Simulation summary

[HSE06] LiW6CCl18 (P1): size of the largest magnetic moment inside any tungsten atomic sphere = 0.99 μ_B
[r2SCAN+U shifted to the HSE06 gap] Fr4CdNi3F12 (R-3m): refractive index in the long-wavelength limit = 1.62, ε_inf = 2.62, real part of the complex refractive index at 589 nm = 1.63, birefringence Δn at long wavelengths = 0.007, birefringence Δn at 589 nm = 0.008, Abbe number (νd) = 67
[r2SCAN+rVV10] Sm2NBr2Cl (C2/m): per-atom electron population of the occupied Cl(3p) states = 5.4, band center ε_3p − E_VBM of occupied Cl states = -3.85 eV
[r2SCAN] Sc₃Au₃Sb₄ (I-43d): DOS effective mass md* of the conduction band = 0.56 m₀, conduction band effective density of states Nc at 300 K = 1.1e+19 cm⁻³, E_CB2 − E_CB1 = 0.00 eV, hole effective mass mh* = 1.1 m₀, valence-band density-of-states effective mass = 6.0 m₀, effective density of states for holes at T = 300 K = 3.7e+20 cm⁻³